Calculated properties

* w-aluminium nitride, B atom occupying an Al lattice site adjacent to a Li atom occupying an Al lattice site, charge 0, spin 1, about C1 symmetry, nucleus: N with 3 Al at 1.89 to 1.90 Å and 1 Li at 2.27 Å, 3.46 Å from the atom with the most spin: HSE isotropic ¹⁴N hyperfine coupling a 10.4 MHz, axial ¹⁴N hyperfine coupling b (A∥ = a + 2b) 16.9 MHz, quadrupole coupling eQVzz/h of ¹⁴N 5.30 MHz, field-gradient asymmetry η 0.03, net spin on the atom (in its Voronoi cell) 0.724 electrons, net s spin on the atom (in its PAW sphere) 0.017 electrons
* wurtzite gallium mononitride, Sc atom occupying a Ga lattice site adjacent to a N self-interstitial, charge 0, spin 1/2, about C1 symmetry, nucleus: N with 1 N at 1.34 Å, 1 Ga at 1.84 Å and 1 Sc at 2.01 Å, part of the defect and with the most spin: r2SCAN on HSE06 geometries (remark: in a test radical the isotropic part was over 25% off the all-electron value) isotropic ¹⁴N hyperfine coupling a 41.6 MHz, axial ¹⁴N hyperfine coupling b (A∥ = a + 2b) 31.4 MHz